Simulation summary

NbNi [P4/mmm, no. 123] by HISS -> elastic stiffness constant C44 109.1 GPa
Y4Al2O [I4/mmm] by PBEsol -> elastic stiffness constant C44 15.68 GPa, ν (Hill average) 0.301, longitudinal sound speed in the polycrystalline material 5.170 km s⁻¹, S-wave velocity of the polycrystalline material 2.757 km s⁻¹, Debye temperature derived from elastic moduli 321.2 K
SrGeSeO6 [P312, no. 149] by SevenNet-l3i5 (machine-learned potential) -> elastic stiffness constant C44 39.64 GPa, ν (Hill average) 0.292, longitudinal sound speed in the polycrystalline material 5.979 km s⁻¹, S-wave velocity of the polycrystalline material 3.240 km s⁻¹, Debye temperature derived from elastic moduli 456.5 K
Ta2W4Ru [R-3m] by PET-OMat-S (machine-learned potential) -> elastic stiffness constant C44 120.2 GPa, ν (Hill average) 0.310, longitudinal sound speed in the polycrystalline material 4.904 km s⁻¹, S-wave velocity of the polycrystalline material 2.571 km s⁻¹, Debye temperature derived from elastic moduli 337.1 K
Ta2W2Co [I4/mmm, no. 139] by PET-OMat-S (machine-learned potential) (remark: not the ground state) -> elastic stiffness constant C44 73.74 GPa, ν (Hill average) 0.351, longitudinal sound speed in the polycrystalline material 4.534 km s⁻¹, S-wave velocity of the polycrystalline material 2.175 km s⁻¹, Debye temperature derived from elastic moduli 289.3 K
LaZn2Sb [P4/mmm, no. 123] by MACE-MPA-0 (machine-learned potential) -> elastic stiffness constant C44 26.91 GPa, ν (Hill average) 0.278, longitudinal sound speed in the polycrystalline material 3.493 km s⁻¹, S-wave velocity of the polycrystalline material 1.937 km s⁻¹, Debye temperature derived from elastic moduli 222.5 K
TlGaSSe [P63mc] by rVV10 -> elastic stiffness constant C44 8.11 GPa, ν (Hill average) 0.297
Sc4Al3N7 [R3m, no. 160] by PET-OMat-S (machine-learned potential) -> elastic stiffness constant C44 137.5 GPa, ν (Hill average) 0.222, longitudinal sound speed in the polycrystalline material 9.887 km s⁻¹, S-wave velocity of the polycrystalline material 5.910 km s⁻¹, Debye temperature derived from elastic moduli 897.6 K
HfTi2Ga [P4/mmm, no. 123] by PET-MAD-S 1.6 (machine-learned potential) -> elastic stiffness constant C44 61.74 GPa, ν (Hill average) 0.300, longitudinal sound speed in the polycrystalline material 4.420 km s⁻¹, S-wave velocity of the polycrystalline material 2.361 km s⁻¹, Debye temperature derived from elastic moduli 303.2 K
LaPdGeP [P4/nmm, no. 129] by MACE-MPA-0 (machine-learned potential) -> elastic stiffness constant C44 36.33 GPa, ν (Hill average) 0.300, longitudinal sound speed in the polycrystalline material 4.343 km s⁻¹, S-wave velocity of the polycrystalline material 2.321 km s⁻¹, Debye temperature derived from elastic moduli 279.5 K
ScNb2Si2 [P4/mbm] by PET-MAD-S 1.6 (machine-learned potential) -> elastic stiffness constant C44 120.5 GPa, ν (Hill average) 0.203, longitudinal sound speed in the polycrystalline material 7.043 km s⁻¹, S-wave velocity of the polycrystalline material 4.300 km s⁻¹, Debye temperature derived from elastic moduli 555.6 K
Zn8SeTe7 [P-42m] by Stillinger-Weber (force field) -> elastic stiffness constant C44 26.24 GPa, ν (Hill average) 0.326, longitudinal sound speed in the polycrystalline material 3.936 km s⁻¹, S-wave velocity of the polycrystalline material 1.999 km s⁻¹, Debye temperature derived from elastic moduli 220.7 K
V3AlC2 [P63/mmc] by PET-MAD-S 1.6 (machine-learned potential) -> elastic stiffness constant C44 163.7 GPa, ν (Hill average) 0.168, longitudinal sound speed in the polycrystalline material 8.617 km s⁻¹, S-wave velocity of the polycrystalline material 5.444 km s⁻¹, Debye temperature derived from elastic moduli 804.9 K
Ca2Au [I4/mmm] by PBEsol -> elastic stiffness constant C44 16.35 GPa, directionally averaged bare plasma frequency 4.979 eV, unscreened plasma energy in the basal plane 4.952 eV, c-axis Drude plasma frequency 5.034 eV, ⟨ρλ⟩ (orientational average) 13.10 10⁻¹⁶ Ω m², basal-plane ρλ 13.06 10⁻¹⁶ Ω m²
AgSnP [R3m, no. 160] by PET-OMat-S+D3(BJ) (machine-learned potential) -> elastic stiffness constant C44 1.60 GPa, ν (Hill average) 0.378
Au2HgSiTe4 [I-42m] by PBEsol -> elastic stiffness constant C44 24.30 GPa, ν (Hill average) 0.369, longitudinal sound speed in the polycrystalline material 3.120 km s⁻¹, S-wave velocity of the polycrystalline material 1.420 km s⁻¹, Debye temperature derived from elastic moduli 153.0 K
RbCdInBr6 [P312] by SevenNet-l3i5 (machine-learned potential) -> elastic stiffness constant C44 4.45 GPa, ν (Hill average) 0.316, longitudinal sound speed in the polycrystalline material 2.182 km s⁻¹, S-wave velocity of the polycrystalline material 1.131 km s⁻¹, Debye temperature derived from elastic moduli 111.4 K
CsIrS2 [R-3m, no. 166] by PET-MAD-S 1.6 (machine-learned potential) -> elastic stiffness constant C44 31.15 GPa, ν (Hill average) 0.271, longitudinal sound speed in the polycrystalline material 4.126 km s⁻¹, S-wave velocity of the polycrystalline material 2.314 km s⁻¹, Debye temperature derived from elastic moduli 271.7 K
Co6ZnGaSi4 [P6/mmm, no. 191] by PET-OMat-S (machine-learned potential) -> elastic stiffness constant C44 105.5 GPa, ν (Hill average) 0.240, longitudinal sound speed in the polycrystalline material 6.869 km s⁻¹, S-wave velocity of the polycrystalline material 4.015 km s⁻¹, Debye temperature derived from elastic moduli 563.9 K
Y2ScInN4 [P4/mmm, no. 123] by PBEsol -> elastic stiffness constant C44 123.8 GPa, ν (Hill average) 0.221, longitudinal sound speed in the polycrystalline material 7.391 km s⁻¹, S-wave velocity of the polycrystalline material 4.423 km s⁻¹, Debye temperature derived from elastic moduli 616.5 K
TiMoNiAl [F-43m] by HSE06 -> elastic stiffness constant C44 54.59 GPa, ν (Hill average) 0.347, longitudinal sound speed in the polycrystalline material 6.046 km s⁻¹, S-wave velocity of the polycrystalline material 2.927 km s⁻¹, Debye temperature derived from elastic moduli 407.3 K
CaZn2O3 [P31m, no. 157] by PET-OMAD-S (machine-learned potential) -> elastic stiffness constant C44 28.16 GPa, ν (Hill average) 0.389, longitudinal sound speed in the polycrystalline material 5.775 km s⁻¹, S-wave velocity of the polycrystalline material 2.462 km s⁻¹, Debye temperature derived from elastic moduli 348.8 K
Cs2Na2HgP2 [R-3m] by PET-OMat-S+D3(BJ) (machine-learned potential) -> elastic stiffness constant C44 2.67 GPa, ν (Hill average) 0.373, longitudinal sound speed in the polycrystalline material 2.203 km s⁻¹, S-wave velocity of the polycrystalline material 0.991 km s⁻¹, Debye temperature derived from elastic moduli 101.9 K
tristrontium dibismuthide [R-3, no. 148] by PBEsol -> elastic stiffness constant C44 16.73 GPa, ν (Hill average) 0.251, longitudinal sound speed in the polycrystalline material 2.981 km s⁻¹, S-wave velocity of the polycrystalline material 1.718 km s⁻¹, Debye temperature derived from elastic moduli 167.6 K